formula & space group & case & theory & electron affinity χ [eV] \\
\hline
rhombohedral TlAsF$_6$ & R$\bar{3}$ & (11$\bar{2}$0) slab, 11.3 Å thin film & DFT-r2SCAN & 3.74 \\
orthorhombic Ga$_4$AlAs$_5$ & Imm2 & (100) slab, 4.0 Å thin film & DFT-r2SCAN & 3.57 \\
tetragonal CsBr$_2$ & I4/mmm & (110) slab, 13.8 Å thin film & DFT-PBEsol & 3.56 \\
tetragonal NiTaO$_4$ & I4$_1$md & (100) slab, 9.8 Å thin film & HISS & 7.22 \\
ScCuSe2 & P3m1 & (11-20) surface, 15.5 Å film & r²SCAN+SOC & 3.86 \\
tetragonal Na$_2$TlPS$_4$ & I$\bar{4}$2m & (100) slab, 14.1 Å thin film & HISS+SOC & 3.22 \\
CdZn3O4 & I-42m & (100) surface, 7.0 Å film & DFT-r2SCAN & 5.92 \\
monoclinic Na$_5$InS$_4$ & P2$_1$/m & (100) slab, 13.4 Å thin film & r²SCAN+D3(BJ) & 2.02 \\